Calculated properties

ZnBe2N2 in P-4m2; HSE06; net moment 0.0 μB/atom
Fe₂O(AsO₄) in C2/c, no. 15; r2SCAN+U; volume 12 Å³/atom
SCl₃ in P1̄, no. 2; r2SCAN+D4; density 2.11 g/cm³; energy above competing phases 83 meV/atom
CaFeCrO₄ in Pnma, no. 62; r2SCAN+U; theoretical least direct gap 1.15 eV